DFT results

| crystal | space group | theory | result |
|---|---|---|---|
| KBeSbSe3 | P21/m | r²SCAN | r2SCAN E_g w/o SOC 1.71 eV |
| Ca5SiO4(PO4)2 | P212121 | r²SCAN | volume per atom 13.1 Å³ per atom |